Computed values

We ran PBEsol on monoclinic Rb2I2BrCl in Cm (+1.12% shear strain between [001] and [010]) (remark: without LO-TO splitting) and found that its highest zone-center phonon is 186 cm-1.
When VPd3 in Pm-3m (+1.5% uniaxial strain along [111]) is calculated with PET-OMat-S (machine-learned potential) (remark: not the ground state; without LO-TO splitting), the highest zone-center phonon is 212 cm-1.
We ran HSE06 on B2Al2PSb2As in C2 (remark: without LO-TO splitting) and found that its highest zone-center phonon is 619 cm-1.
We ran WC on orthorhombic AuRb2Br in Cmcm (remark: without LO-TO splitting) and found that its highest zone-center phonon is 119 cm-1.
When orthorhombic Ag3ZnPt4La2 in C222 (-1% biaxial strain in the (100) plane) is calculated with r2SCAN (remark: without LO-TO splitting), the highest zone-center phonon is 190 cm-1.
When tetragonal InCu2Mg3 in P4/mmm is calculated with r2SCAN (remark: doubtful: the k-mesh, or the interpolation on it, may be too coarse; without LO-TO splitting), the highest zone-center phonon is 262 cm-1.
We ran r2SCAN+D3(BJ)-ATM on monoclinic Cd2ZnC3N6 in C2/m (-1% biaxial strain in the (010) plane) (remark: without LO-TO splitting) and found that its highest zone-center phonon is 2067 cm-1.
We ran HSE12+SOC on hexagonal PbBaSe2 in P63/mmc (on the lattice of BaCaSe2) (remark: without LO-TO splitting) and found that its highest zone-center phonon is 182 cm-1.